Calculated properties

| Compound | Theory | Remark | Result | measured |
|---|---|---|---|---|
| I-42d MgGeP2(001) on I-42d CdGeAs2(100) | HSE06 | not checked against measurements | valence band discontinuity ΔE_v (positive if higher in MgGeP₂) -0.68 eV; conduction band discontinuity ΔE_c (positive if higher in MgGeP₂) 0.95 eV | - |
| Pnma Sb₂S₃ (100)/Pnma Ca₃AsN (100) heterojunction | r2SCAN+rVV10 with HSE06 band edges | - | valence band discontinuity ΔE_v (positive if higher in Sb₂S₃) -1.10 eV; conduction band discontinuity ΔE_c (positive if higher in Sb₂S₃) -0.94 eV | - |
| P6₃/mmc SrCuAs (10-10)/Pa-3 ZnSe₂ (100) heterojunction | r2SCAN+rVV10 with HSE06 band edges | - | valence band discontinuity ΔE_v (positive if higher in SrCuAs) 1.16 eV; conduction band discontinuity ΔE_c (positive if higher in SrCuAs) 0.03 eV | - |
| Pnma YF3(010) on P42/nmc ZrO2(100) | r2SCAN+rVV10 with HSE06 band edges | - | valence band discontinuity ΔE_v (positive if higher in YF₃) -2.22 eV; conduction band discontinuity ΔE_c (positive if higher in YF₃) 2.41 eV | - |
| F-43m NbRuSb (110)/Fm-3m HfO₂ (110) heterojunction | r2SCAN+rVV10 with HSE06 band edges | - | valence band discontinuity ΔE_v (positive if higher in NbRuSb) 3.31 eV; conduction band discontinuity ΔE_c (positive if higher in NbRuSb) -1.13 eV | - |
| Pmc2₁ ScAlN₂ (010) [wurtzite (10-10)]/R-3c Al₂O₃ (01-12) heterojunction | r2SCAN+rVV10 with HSE06 band edges | - | valence band discontinuity ΔE_v (positive if higher in ScAlN₂) 1.92 eV; conduction band discontinuity ΔE_c (positive if higher in ScAlN₂) -2.07 eV | - |
| P4/nmm NdSF (001)/I-4 Cu₂ZnSnSe₄ (100) heterojunction | r2SCAN+rVV10 with HSE06 band edges | 4f levels left out | valence band discontinuity ΔE_v (positive if higher in NdSF) -1.01 eV; conduction band discontinuity ΔE_c (positive if higher in NdSF) 0.28 eV | - |
| Pnma GeS (100)/Pnma BiF₃ (100) heterojunction | r2SCAN+rVV10 with HSE06 band edges | - | valence band discontinuity ΔE_v (positive if higher in GeS) 3.03 eV | - |
| R-3m NaScO2(10-14) on Pmc21 ScAlN2(010) [wurtzite (10-10)] | r2SCAN+rVV10 with HSE06 band edges | - | valence band discontinuity ΔE_v (positive if higher in NaScO₂) -2.14 eV; conduction band discontinuity ΔE_c (positive if higher in NaScO₂) -0.56 eV | - |
| I-42d ZnSnP₂ (100)/P-4m2 AlInAs₂ (001) [zincblende (100)] heterojunction, coincidence cell 3 | HSE06 | not checked against measurements | valence band discontinuity ΔE_v (positive if higher in ZnSnP₂) -0.08 eV; conduction band discontinuity ΔE_c (positive if higher in ZnSnP₂) 0.23 eV | - |
| F-43m InAs (110)/Fm-3m HfO₂ (110) heterojunction | r2SCAN+rVV10 with HSE06 band edges | - | valence band discontinuity ΔE_v (positive if higher in InAs) 2.68 eV; conduction band discontinuity ΔE_c (positive if higher in InAs) -2.46 eV | - |
| F-43m InP (100)/F-43m InAs (100) heterojunction, coincidence cell 4 | HSE06 | - | valence band discontinuity ΔE_v (positive if higher in InP) -0.37 eV | - |
| F-43m GaP(110) on Fd-3m Ge(110), fit 3 | HSE06 | this method missed its lab check | valence band discontinuity ΔE_v (positive if higher in GaP) -1.11 eV; conduction band discontinuity ΔE_c (positive if higher in GaP) 0.39 eV | the interface of Ge with GaP: valence band offset = 0.8 eV (Ge's edge is the higher, (110) face, amorphous Ge on GaP(110), photoemission), conduction band offset = 0.77 eV (GaP's edge is the higher, (110) face, amorphous Ge on GaP(110), photoemission) |
| P-4m2 AlInP2(112) [zincblende (110)] on P-4m2 InGaAs2(100) [zincblende (110)], fit 4 | HSE06 | not checked against measurements | valence band discontinuity ΔE_v (positive if higher in AlInP₂) -0.82 eV; conduction band discontinuity ΔE_c (positive if higher in AlInP₂) 0.78 eV | - |
| P-4m2 InGaP₂ (112) [zincblende (110)]/F-43m BeTe (110) heterojunction | r2SCAN+rVV10 | not checked against measurements | valence band discontinuity ΔE_v (positive if higher in InGaP₂) -0.19 eV; conduction band discontinuity ΔE_c (positive if higher in InGaP₂) -0.84 eV | - |
| I4/m CsAgO (110)/R-3m CaCN₂ (11-20) heterojunction | r2SCAN+rVV10 with HSE06 band edges | - | valence band discontinuity ΔE_v (positive if higher in CsAgO) -0.66 eV; conduction band discontinuity ΔE_c (positive if higher in CsAgO) -2.78 eV | - |